[r2SCANh] tetragonal NaLa20Ag3S32 [I-4]: formation energy = -2.35 eV atom⁻¹
[DFT (r2SCAN)] monoclinic Ti32C16PN16 [Cm], spin-unpolarized: formation energy = -1.39 eV atom⁻¹
[DFT (r2SCAN)] trigonal RuIr2 [P-3m1]: formation energy = -0.02 eV atom⁻¹
[hybrid DFT (HSE06)] orthorhombic MgCd2S3 [Cmc2_1]: formation energy = -1.04 eV atom⁻¹
[OFR2] monoclinic Zr4N5 [C2/m]: formation energy = -1.82 eV atom⁻¹
[DFT (r2SCAN)] Mn2GeO4 [Pnma]: formation energy = -1.90 eV atom⁻¹
[r2SCAN+rVV10] monoclinic hafnium triselenide [P2_1/m]: formation energy = -1.18 eV atom⁻¹
[DFT (r2SCAN)] tetragonal TiHg [P4/mmm]: formation energy = -0.12 eV atom⁻¹